RPA@r²SCAN gives Ti4Si3C (space group Pm-3m) (remark: doubtful: the cell and its end members may not have kept one structure) a mixing energy relative to TiC and TiSi in the Fm-3m structure of 295.2 meV/atom.
LDA predicts that Ti2SiC (space group P4/mmm) (remark: doubtful: the cell and its end members may not have kept one structure) has a mixing energy relative to TiC and TiSi in the Fm-3m structure of 429.8 meV/atom.